Calculated properties

DFT-r2SCAN run on K3 O6 Pr1 Tb2 (C2/m, no. 12) finished: E_f = -2.9 eV/atom
DFT-r2SCAN run on B2 Hf1 Ru5 V2 (P4/mbm, no. 127) finished: E_f = -0.4 eV/atom
r²SCAN+rVV10 run on Cl5 Ge1 K1 Sr1 (C2/c, no. 15) finished: E_f = -2.0 eV/atom
DFT-r2SCAN run on Ba1 Ga1 Nd1 O4 (P2₁2₁2₁, no. 19) finished: E_f = -3.0 eV/atom
DFT-r2SCAN run on Co1 Ni3 Sc2 (P6₃/mmc, no. 194) finished: E_f = -0.4 eV/atom
DFT-r2SCAN run on Ag7Au3Ga (P3m1) finished: E_f = 0.0 eV/atom
DFT-r2SCAN run on Ag2 Ba8 In1 (C2/m, no. 12) finished: E_f = -0.1 eV/atom
DFT-r2SCAN run on Ba1 Co2 Si2 (I4/mmm, no. 139) finished: E_f = -0.4 eV/atom